## Ga3AlP4 [P-43m], Ag at an interstitial site, an ordered alloy
DFT-r2SCAN results
r_min(Ag–P), charge state q = -1: 2.32 Å